Calculated properties

Q: What does DFT-r2SCAN give for monoclinic BiScO4 (bismuth scandium oxide) (#13)?
A: The mean Bi Bader volume is 12.6 Å3, the mean Sc Bader volume is 8.5 Å3 and the mean O Bader volume is 13.7 Å3.

Task: estimate the r²SCAN+rVV10 result for C14H16N2NiO6 (P21/c).
Answer: mean N Bader volume 12.3 Å3, mean H Bader volume 4.8 Å3, mean Ni Bader volume 8.8 Å3, mean C Bader volume 8.8 Å3 and mean O Bader volume 16.0 Å3

Q: What does DFT-r2SCAN give for VMn2Si6 (C222)?
A: The mean V Bader volume is 9.3 Å3, the mean Mn Bader volume is 10.5 Å3 and the mean Si Bader volume is 12.6 Å3.

Q: What does DFT-r2SCAN give for rhombohedral Ti3W(PO4)6 (#146)?
A: The mean Ti Bader volume is 6.7 Å3, the mean W Bader volume is 8.5 Å3, the mean P Bader volume is 2.8 Å3 and the mean O Bader volume is 16.0 Å3.

Q: What does r²SCAN+U give for monoclinic BaMo2O3(PO4)(P2O7) (#9)?
A: The mean Ba Bader volume is 25.2 Å3, the mean Mo Bader volume is 9.2 Å3, the mean P Bader volume is 2.8 Å3 and the mean O Bader volume is 15.7 Å3.

Task: estimate the DFT-r2SCAN result for tetragonal V-Rh-Pd-Zn compound VRhPdZn (#99).
Answer: mean V Bader volume 9.9 Å3, mean Rh Bader volume 16.8 Å3, mean Pd Bader volume 17.4 Å3 and mean Zn Bader volume 11.3 Å3

Task: estimate the r²SCAN+rVV10 result for monoclinic Li2In2Te3S (#5).
Answer: mean Li Bader volume 4.0 Å3, mean In Bader volume 23.1 Å3, mean Te Bader volume 49.1 Å3 and mean S Bader volume 37.2 Å3

Task: estimate the DFT-r2SCAN result for tetragonal La-Pd-Au-Al compound La2Pd4AuAl3 (#115).
Answer: mean La Bader volume 21.9 Å3, mean Pd Bader volume 25.3 Å3, mean Au Bader volume 23.8 Å3 and mean Al Bader volume 10.3 Å3